First-principles data

compound & space group & functional & remark & result \\
\hline
Pd(100) (Fm-3m)/PbTi3O7(001) (P21/m) interface, fit 4 & - & r2SCAN+rVV10 & - & closest atomic contact across the interface 2.08 Å; dipole-induced potential shift at the interface 1.11 eV \\
SrN2O6(100) (Pa-3)/Ge(100) (Fd-3m) interface & - & r2SCAN+rVV10 & - & interfacial work of separation 0.507 J m⁻²; closest atomic contact across the interface 2.17 Å; dipole-induced potential shift at the interface -0.202 eV \\
ZrSeS/W0.5Mo0.5Se2 bilayer & - & r2SCAN+rVV10 with HSE06 band edges & this method failed a lab check: barrier for holes & valence-band edge of W0.5Mo0.5Se2 above that of ZrSeS 0.754 eV \\
Ga0.5In0.5P/In0.375Al0.375Ga0.25As heterostructure, (001) orientation, at the in-plane lattice constant of GaAs & - & HSE06 + spin-orbit coupling & - & conduction-band edge of In0.375Al0.375Ga0.25As above that of Ga0.5In0.5P -0.141 eV; valence-band edge of Ga0.5In0.5P above that of In0.375Al0.375Ga0.25As -0.420 eV; calculated bandgap of Ga0.5In0.5P 1.94 eV; calculated bandgap of In0.375Al0.375Ga0.25As 1.38 eV \\
Pnma Ca2Si(100) on Pnma Ca2Ge(100), fit 2 & - & r2SCAN+rVV10 with HSE06 band edges & - & valence-band edge of Ca2Si above that of Ca2Ge -0.124 eV; conduction-band edge of Ca2Si above that of Ca2Ge -0.142 eV \\
Ni3S2(10-11) (R32) on Sr3P4(100) (Fdd2), fit 3 & - & r2SCAN+rVV10 with HSE06 band edges & this method failed a lab check: a barrier's change between two metals on one substrate & electron Schottky barrier 0.367 eV; hole Schottky barrier 1.13 eV \\
TaNb2VTe8 & R3m, No. 160 & r2SCAN+rVV10 & the magnetic order is undecided & magnetic moment 0.3 μ_B/atom \\
film of VSi2 on ZnTe(110) & - & r2SCAN meta-GGA & - & interface energy per unit area 1.72 J m⁻² \\
CaPdF6(01-12) (R-3)/Sr3V2O8(0001) (R-3m) heterojunction & - & r2SCAN+rVV10 with HSE06 band edges & - & valence-band edge of CaPdF6 above that of Sr3V2O8 -2.69 eV; conduction-band edge of CaPdF6 above that of Sr3V2O8 -3.49 eV \\
Al0.4375Ga0.5625As0.75P0.25/Ge heterostructure, (110) orientation, at the in-plane lattice constant of AlAs0.75P0.25 & - & HSE06 + spin-orbit coupling & - & valence-band edge of Al0.4375Ga0.5625As0.75P0.25 above that of Ge -1.01 eV; calculated bandgap of Al0.4375Ga0.5625As0.75P0.25 1.98 eV; calculated bandgap of Ge 0.668 eV \\
Y4Al6O15 & C2/c, No. 15 & evGW0 & - & calculated band-gap energy 7.1 eV \\
Fm-3m ScN(100) on C2/c BiVO4(010) & - & r2SCAN+rVV10 with HSE06 band edges & - & valence-band edge of ScN above that of BiVO4 2.13 eV; conduction-band edge of ScN above that of BiVO4 -0.0872 eV \\
Ga0.9375In0.0625As/GaAs heterostructure, (001) orientation, at the in-plane lattice constant of Ga0.9375In0.0625As & - & HSE06 + spin-orbit coupling & - & conduction-band edge of GaAs above that of Ga0.9375In0.0625As 0.0787 eV; valence-band edge of Ga0.9375In0.0625As above that of GaAs -0.00845 eV; calculated bandgap of Ga0.9375In0.0625As 1.17 eV; calculated bandgap of GaAs 1.24 eV \\
Ti2NbO6 & C2, No. 5 & r2SCAN meta-GGA & - & E_f -3.1 eV atom⁻¹ \\
CaCd2Sb2(0001) (P-3m1)/Al2O3(0001) (R-3c) interface & - & r2SCAN+rVV10 & - & interfacial work of separation 1.43 J m⁻²; closest atomic contact across the interface 2.57 Å; dipole-induced potential shift at the interface 0.0117 eV \\
Pm-3m PrCd(110) on Pm-3m SrTiO3(110) & - & r2SCAN+rVV10 & this method failed a lab check: work of separation & interfacial work of separation 2.19 J m⁻² \\